Compound  Space group  Method  Result
C<sub>6</sub>H<sub>9</sub>ClCuN<sub>2</sub>O<sub>4</sub>  P-1  r2SCAN+rVV10 shifted to the HSE06 gap  refractive index at 589 nm (at 34° from a) 1.55; refractive index at 589 nm (at 14° from b) 1.83; refractive index at 589 nm (at 49° from c) 1.92
ZnAg<sub>2</sub>Rb<sub>3</sub>F<sub>9</sub>  P-3m1  r2SCAN shifted to the HSE06 gap  refractive index at 589 nm (across c) 0.18; refractive index at 589 nm (along c) 0.53
cesium lead carbonate fluoride (CsPb(CO<sub>3</sub>)F)  P-6m2  r2SCAN shifted to the HSE06 gap+SOC  refractive index at 589 nm (across c) 1.91; refractive index at 589 nm (along c) 1.77
AgCs<sub>2</sub>Cl<sub>5</sub>  I4mm  r2SCAN+rVV10 shifted to the HSE06 gap  refractive index at 589 nm (across c) 0.30; refractive index at 589 nm (along c) 0.35
VScTe<sub>2</sub>O<sub>8</sub>  P2<sub>1</sub>/c  r2SCAN+rVV10 shifted to the HSE06 gap  refractive index at 589 nm (along b) 2.15; refractive index at 589 nm (at 41° from c) 2.17; refractive index at 589 nm (at 19° from a) 2.28
AlPoBr  P21/c  r2SCAN shifted to the HSE06 gap+SOC  refractive index at 589 nm (nearly perpendicular to the bc plane) 2.39; refractive index at 589 nm (along b) 2.71; refractive index at 589 nm (at 3° from c) 2.79
CsTcH2Br8  P-1  r2SCAN+rVV10 shifted to the HSE06 gap  refractive index at 589 nm (at 34° from a) 2.19; refractive index at 589 nm (nearly perpendicular to the ac plane) 2.24; refractive index at 589 nm (at 49° from c) 2.74
BiNa<sub>2</sub>SbS<sub>4</sub>  P2/m  r2SCAN shifted to the HSE06 gap  refractive index at 589 nm (perpendicular to the ab plane) 3.17; refractive index at 589 nm (along a) 3.57; refractive index at 589 nm (along b) 3.58
C<sub>8</sub>H<sub>5</sub>ClO<sub>3</sub>  P2<sub>1</sub>/c  r2SCAN+rVV10 shifted to the HSE06 gap  refractive index at 589 nm (along b) 1.79; refractive index at 589 nm (nearly perpendicular to the ab plane) 2.04; refractive index at 589 nm (at 4° from a) 2.08
C<sub>15</sub>H<sub>12</sub>N<sub>2</sub>O<sub>4</sub>S  P-1  r2SCAN+rVV10 shifted to the HSE06 gap  refractive index at 589 nm (at 36° from a) 1.60; refractive index at 589 nm (at 29° from c) 2.07; refractive index at 589 nm (at 28° from b) 3.21
SmTbGeCl2  P3m1  r2SCAN+rVV10 shifted to the HSE06 gap  refractive index at 589 nm (across c) 1.68; refractive index at 589 nm (along c) 3.15
C<sub>6</sub>H<sub>8</sub>N<sub>10</sub>  P2<sub>1</sub>/c  r2SCAN+rVV10 shifted to the HSE06 gap  refractive index at 589 nm (at 37° from c) 1.55; refractive index at 589 nm (along b) 1.91; refractive index at 589 nm (at 51° from a) 2.03